{"formula": "OH⁻ attack on an Al(OH)2(H2O)-NHAl(OH)2(H2O) cluster representing AlN with Al–N bond rupture in aqueous medium", "case": "3 further explicit waters, etchant at 1 mol/L, hydrolysis", "xc": "DLPNO-CCSD(T)/CBS//B3LYP-D4 plus ωB97M-V/SMD solvation", "remark": "this method missed its lab check; includes the metal's uptake of water; the metal may hold too few waters; forms with a further bridge, which can be much lower, were left out", "free energy of the pre-reaction complex with respect to the isolated reactants at 25 °C [kJ/mol]": -57.3, "Gibbs energy of activation Δ‡G from separated reactants (aluminum–nitrogen bond cleavage, T = 25 °C) [kJ/mol]": -3.5, "ΔGPC relative to isolated reactants (T = 25 °C) [kJ/mol]": -86.9}
{"formula": "the aqueous cleavage of the Ga-As bond of Ga(OH)2(H2O)-AsH2 (a cluster model of GaAs) by H3PO4", "case": "no further explicit waters, etchant at 1 mol/L, a path on which the metal first binds the new group", "xc": "ωB97M-V/SMD//B3LYP-D4", "remark": "this method missed its lab check; includes the metal's uptake of water; the metal may hold too few waters", "free energy of the pre-reaction complex with respect to the isolated reactants at 25 °C [kJ/mol]": -30.8, "ΔG of TS1 for Ga-O bond formation at 25 °C with respect to the separate reactants [kJ/mol]": 0.1, "free energy of intermediate 1 (bond not yet cleaved, new ligand other than water bound to the metal) at 25 °C with respect to the separated reactants [kJ/mol]": -48.4, "G(TS2, 3 H transfers) − G(separated reactants) at 25 °C [kJ/mol]": 25.8, "Gibbs free energy change at 25 °C from the separated reactants to the second intermediate, with the bond intact and a new non-water ligand on the metal center [kJ/mol]": -21.5, "ΔGPC relative to isolated reactants (T = 25 °C) [kJ/mol]": -20.1}
{"formula": "aqueous-phase attack of the OH⁻ ion that cleaves the Si–N bond of SiF3-NHSi(OH)3 (a cluster representing silicon nitride)", "case": "3 further explicit waters, etchant at 1 mol/L, associative path", "xc": "ωB97M-V/C-PCM//B3LYP-D4", "remark": "this method missed its lab check", "free energy of the pre-reaction complex with respect to the isolated reactants at 25 °C [kJ/mol]": -25.9, "Gibbs free energy of the first transition state (Si-O bond formation and H transfer) relative to the separated reactants at 25 °C [kJ/mol]": -10.0, "relative Gibbs energy of intermediate 1 (adduct, 25 °C, separated reactants = 0) [kJ/mol]": -86.2, "free energy of the second transition state (formation of the Si–O bond) relative to the isolated reactants at 25 °C [kJ/mol]": -32.7, "Gibbs free energy change from the separated reactants to the second intermediate, an adduct, at 25 °C [kJ/mol]": -33.7, "Gibbs free energy change at 25 °C from the separated reactants to the third transition state (2 H transfers) [kJ/mol]": -21.2}
{"formula": "hydrolytic cleavage of the silicon–germanium bond of the SiGe model compound Si(GeH3)(OH)2-GeH3 by H3O⁺ in aqueous acid", "case": "3 further explicit waters, etchant at 1 mol/L, direct path with no adduct", "xc": "ωB97M-V/C-PCM//B3LYP-D4", "remark": "this method missed its lab check; probably too high, as the hydronium must stay beside the bond", "free energy of the pre-reaction complex with respect to the isolated reactants at 25 °C [kJ/mol]": 38.5, "G(TS1) − G(separated reactants) at 25 °C (forming Si–O and breaking Si–Ge with H transfer) [kJ/mol]": 150.5, "ΔG of the intermediate vs. separated reactants (bond broken, new group bound to the center, 25 °C) [kJ/mol]": 128.7, "ΔGPC relative to isolated reactants (T = 25 °C) [kJ/mol]": -36.6}
{"formula": "aqueous cleavage of the Sb-O bond of Sb(OH)2-OSb(OH)2 (a cluster model of the native oxide of a III-V compound of Sb) by H3PO4", "case": "3 further explicit waters, etchant at 1 mol/L, associative path", "xc": "LC-ωPBE-D3(BJ)/SMD//B3LYP-D4", "remark": "this method missed its lab check", "free energy of the pre-reaction complex with respect to the isolated reactants at 25 °C [kJ/mol]": 12.5, "Gibbs free energy of the first transition state (Sb-O bond formation and H transfer) relative to the separated reactants at 25 °C [kJ/mol]": 18.9, "Gibbs free energy of the intermediate (adduct) relative to the separated reactants at 25 °C [kJ/mol]": 5.6, "ΔGPC relative to isolated reactants (T = 25 °C) [kJ/mol]": 7.9}
{"formula": "aqueous-phase F⁻-induced Si–O cleavage of the borosilicate glass model Si(OH)3–OB(OH)2", "case": "3 further explicit waters, etchant at 1 mol/L, associative path", "xc": "LC-ωPBE-D3(BJ)/SMD//B3LYP-D4", "remark": "this method missed its lab check", "free energy of the pre-reaction complex with respect to the isolated reactants at 25 °C [kJ/mol]": 13.3, "ΔG of TS1 for Si-F bond formation at 25 °C with respect to the separate reactants [kJ/mol]": 43.2, "Gibbs free energy of the intermediate (adduct) relative to the separated reactants at 25 °C [kJ/mol]": 18.4, "ΔG‡(TS2) with respect to the separated reactants for Si–O bond scission at 25 °C [kJ/mol]": 56.5, "ΔGPC relative to isolated reactants (T = 25 °C) [kJ/mol]": 24.4}
{"formula": "aqueous cleavage of the In-N bond of [In(OH)3-NH2]⁻ (a cluster model of InN in an alkali) by F⁻", "case": "3 further explicit waters, etchant at 1 mol/L, a path on which the metal first binds the new group", "xc": "LC-ωPBE-D3(BJ)/SMD//B3LYP-D4", "remark": "this method missed its lab check; continuum solvation is poor at so high a charge; includes the metal's uptake of water; the metal may hold too few waters", "free energy of the pre-reaction complex with respect to the isolated reactants at 25 °C [kJ/mol]": -14.2, "ΔG of TS1 for In-F bond formation at 25 °C with respect to the separate reactants [kJ/mol]": 5.1, "ΔG(INT) relative to isolated reactants (bond unbroken, new metal-bound group other than H₂O, T = 25 °C) [kJ/mol]": -13.1, "ΔG‡(TS2) with respect to the separated reactants for In–N bond scission at 25 °C [kJ/mol]": 14.2, "ΔGPC relative to isolated reactants (T = 25 °C) [kJ/mol]": -2.8}
{"formula": "aqueous cleavage of the Ge-Ge bond of GeH3-GeH3 (a cluster model of germanium) by HF", "case": "3 further explicit waters, etchant at 1 mol/L, direct path with no adduct", "xc": "ωB97M-V/C-PCM//B3LYP-D4", "remark": "this method missed its lab check", "free energy of the pre-reaction complex with respect to the isolated reactants at 25 °C [kJ/mol]": 40.8, "Gibbs free energy of the transition state (Ge–F formation, Ge–Ge cleavage and 4 H transfers) relative to the separated reactants at 25 °C [kJ/mol]": 165.8}
{"formula": "H2F3⁻ attack on a SiF3-OSiH3 cluster representing SiO2 with Si–O bond rupture in aqueous medium", "case": "3 further explicit waters, etchant at 1 mol/L, associative path", "xc": "ωB97M-V/SMD//B3LYP-D4", "remark": "this method missed its lab check", "free energy of the pre-reaction complex with respect to the isolated reactants at 25 °C [kJ/mol]": 19.2, "ΔG of TS1 for Si-F bond formation at 25 °C with respect to the separate reactants [kJ/mol]": 21.8, "relative Gibbs energy of intermediate 1 (adduct, 25 °C, separated reactants = 0) [kJ/mol]": -23.5, "ΔG‡ of TS2 measured from the separated reactants at 25 °C (Si–F formation with 3 H transfers) [kJ/mol]": 1.1, "Gibbs free energy change from the separated reactants to the second intermediate, an adduct, at 25 °C [kJ/mol]": -35.0, "G(INT3, adduct) − G(separated reactants) at 25 °C [kJ/mol]": -35.6}
{"formula": "the aqueous cleavage of the Ge-Si bond of GeH2(SiH3)-SiH3 (a cluster model of SiGe) by water (helped by H3PO4)", "case": "3 further explicit waters, etchant at 1 mol/L, direct path with no adduct", "xc": "r2SCAN-D4/SMD//B3LYP-D4", "remark": "this method missed its lab check", "free energy of the pre-reaction complex with respect to the isolated reactants at 25 °C [kJ/mol]": 31.9, "Gibbs free energy of the transition state (Ge–O formation, Ge–Si cleavage and H transfer) relative to the separated reactants at 25 °C [kJ/mol]": 195.4, "ΔGPC relative to isolated reactants (T = 25 °C) [kJ/mol]": 36.4}
{"formula": "aqueous cleavage of the Ge-Cl bond of Ge(OH)3-Cl by HF with H3O⁺", "case": "3 further explicit waters, etchant at 1 mol/L, its parts already together, associative path", "xc": "ωB97M-V/C-PCM//B3LYP-D4", "remark": "this method missed its lab check", "free energy of the pre-reaction complex with respect to the isolated reactants at 25 °C [kJ/mol]": 34.1, "Gibbs free energy of the first transition state (Ge-F bond formation and H transfer) relative to the separated reactants at 25 °C [kJ/mol]": 30.7, "Gibbs free energy of the intermediate (adduct) relative to the separated reactants at 25 °C [kJ/mol]": 30.1, "ΔG‡(TS2) with respect to the separated reactants for Ge–Cl bond scission at 25 °C [kJ/mol]": 59.4, "ΔGPC relative to isolated reactants (T = 25 °C) [kJ/mol]": 61.9}
{"formula": "the aqueous cleavage of the Hf-N bond of Hf(NH2)3-NHHf(NH2)3 (a cluster model of a nitrogen-rich nitride of Hf) by HF with H3O⁺", "case": "3 further explicit waters, etchant at 1 mol/L, its parts already together, a path on which the metal first binds the new group", "xc": "r2SCAN-D4/SMD//B3LYP-D4", "remark": "this method missed its lab check; includes the metal's uptake of water; the metal may hold too few waters; forms with a further bridge, which can be much lower, were left out", "free energy of the pre-reaction complex with respect to the isolated reactants at 25 °C [kJ/mol]": -586.8, "ΔG of TS1 for Hf-F bond formation at 25 °C with respect to the separate reactants [kJ/mol]": -562.8, "ΔG(INT) relative to isolated reactants (bond unbroken, new metal-bound group other than H₂O, T = 25 °C) [kJ/mol]": -646.9, "ΔG‡(TS2) with respect to the separated reactants for Hf–N bond scission at 25 °C [kJ/mol]": -608.8, "ΔGPC relative to isolated reactants (T = 25 °C) [kJ/mol]": -637.2}
{"formula": "cleavage of the Si–O bond in Si(CH3)(OH)2-OSi(OH)3, a molecular model of low-k organosilicate glass, by aqueous HF + H3O⁺", "case": "3 further explicit waters, etchant at 1 mol/L, its parts already together, associative path", "xc": "LC-ωPBE-D3(BJ)/SMD//B3LYP-D4", "remark": "this method missed its lab check", "free energy of the pre-reaction complex with respect to the isolated reactants at 25 °C [kJ/mol]": 17.7, "G_rel of the 1st TS (Si–F formation with 2-fold H transfer, 25 °C, separated reactants as reference) [kJ/mol]": 60.6, "relative Gibbs energy of intermediate 1 (adduct, 25 °C, separated reactants = 0) [kJ/mol]": 29.4, "Gibbs free energy of the second transition state (H transfer) relative to the separated reactants at 25 °C [kJ/mol]": 52.3, "Gibbs free energy change from the separated reactants to the second intermediate, an adduct, at 25 °C [kJ/mol]": 50.0, "G(INT3, adduct) − G(separated reactants) at 25 °C [kJ/mol]": 43.9}
{"formula": "HF2⁻ attack on a Ge(SiH3)(OH)2-SiH3 cluster representing SiGe with Ge–Si bond rupture in aqueous medium", "case": "no further explicit waters, etchant at 1 mol/L, associative path", "xc": "DLPNO-CCSD(T)/CBS//B3LYP-D4 plus ωB97M-V/SMD solvation", "remark": "this method missed its lab check; with so few waters the separated reactants lie too high, so the etchant seems too reactive", "free energy of the pre-reaction complex with respect to the isolated reactants at 25 °C [kJ/mol]": 4.5, "ΔG of TS1 for Ge-F bond formation at 25 °C with respect to the separate reactants [kJ/mol]": 53.4, "relative Gibbs energy of intermediate 1 (adduct, 25 °C, separated reactants = 0) [kJ/mol]": 33.6, "ΔG‡(TS2) with respect to the separated reactants for Ge–Si bond scission at 25 °C [kJ/mol]": 122.6, "Gibbs free energy change at 25 °C from the separated reactants to the second intermediate, with the bond broken and a new group bonded to the central atom [kJ/mol]": 113.8, "Gibbs free energy change at 25 °C from the separated reactants to the third transition state (2 H transfers) [kJ/mol]": 114.6}
{"formula": "the aqueous cleavage of the Si-Si bond of Si(OH)3-SiH3 (a cluster model of silicon) by F⁻", "case": "6 further explicit waters, etchant at 1 mol/L, associative path", "xc": "ωB97M-V/SMD//B3LYP-D4", "remark": "this method missed its lab check", "free energy of the pre-reaction complex with respect to the isolated reactants at 25 °C [kJ/mol]": 3.0, "ΔG of TS1 for Si-F bond formation at 25 °C with respect to the separate reactants [kJ/mol]": 25.7, "relative Gibbs energy of intermediate 1 (adduct, 25 °C, separated reactants = 0) [kJ/mol]": 17.7, "relative Gibbs energy of TS2 (Si-Si cleavage, 25 °C, separated reactants = 0) [kJ/mol]": 39.4, "Gibbs free energy change at 25 °C from the separated reactants to the second intermediate, with the bond broken and a new group bonded to the central atom [kJ/mol]": 13.1, "Gibbs free energy of TS3 (H transfer) relative to the separated reactants at 25 °C [kJ/mol]": 13.7}
{"formula": "aqueous cleavage of the Si-O bond of Si(CH(CH3)2)(OH)2-OSiH3 (a cluster model of a low-k film or a silane's monolayer) by water (helped by H3PO4)", "case": "3 further explicit waters, etchant at 1 mol/L, associative path", "xc": "LC-ωPBE-D3(BJ)/SMD//B3LYP-D4", "remark": "this method missed its lab check", "free energy of the pre-reaction complex with respect to the isolated reactants at 25 °C [kJ/mol]": 11.7, "Gibbs free energy of the first transition state (Si-O bond formation and H transfer) relative to the separated reactants at 25 °C [kJ/mol]": 99.5, "Gibbs free energy of the intermediate (adduct) relative to the separated reactants at 25 °C [kJ/mol]": 97.6, "ΔGPC relative to isolated reactants (T = 25 °C) [kJ/mol]": 48.8}